PBE0-D3(BJ)//ωB97X-D3(BJ) gives gaseous Ru(allyl)2(cod) (name: bis(allyl)(1,5-cyclooctadiene)ruthenium) (remark: not checked against measurements; the ion is at best metastable) an AEA (anion rearranges) of 0.04 eV and a VDE of the rearranged anion of 1.65 eV.

r2SCAN-D4//ωB97X-D3(BJ) predicts that gaseous AuCl(PMe3) (name: chloro(trimethylphosphine)gold) (remark: not checked against measurements; the ion is at best metastable; a dipole-bound anion wouldn't show in this basis) has an electron affinity (adiabatic, anion in loosely held pieces) of -0.64 eV.

PBE0-D3(BJ)//ωB97X-D3(BJ) gives gaseous AlCl3(PMe3) (name: trichloro(trimethylphosphine)aluminium) (remark: not checked against measurements; the ion is at best metastable; a dipole-bound anion wouldn't show in this basis) an electron affinity (adiabatic, anion in loosely held pieces) of 0.04 eV.

PBE0-D3(BJ)//ωB97X-D3(BJ) gives gaseous CF3CH2CHF2 (name: 1,1,1,3,3-pentafluoropropane) (remark: not checked against measurements; the ion is at best metastable) an AEA (anion rearranges) of -0.31 eV and a VDE of the rearranged anion of 2.13 eV.